First-principles data

Formula  Space group  System  Theory  Average DOS within approximately ±0.4 eV of the Fermi level [states/eV per atom]
Zr5Ge3  P63/mcm  -  SCAN  0.496
Ti2NbMoS8  Pmm2, orthorhombic  +2% uniaxial deformation along [100]  mBEEF  0.342